First-principles data

We ran LAK ΔSCF on r2SCAN geometries on a Zn atom (neighbours O at 1.92, 2.10 and 2.11 Å; H at 1.58 Å; nearest metal Ga at 2.94 Å; 1.58 Å from the defect) at an O vacancy holding one H (charge -1; as H on metal; the missing O was bonded to 1 Ga and 3 Zn; nearest metals Zn at 2.0 Å, Ga at 2.0 Å, In at 2.1 Å, Zn at 2.8 Å and Ga at 2.9 Å) in InGaZnO4 (amorphous, quench rate = 3 K/ps) (remark: not checked against measurements; a learned potential made the glass; metals trap two of the electrons, and in HSE06 such forms are almost never as stable as charge +1; without the cell's charged background, about 0.2 eV higher per unit of positive charge) and found that its Zn 2p BE shift vs. mean Zn BE of the defect-free film is 0.19 eV.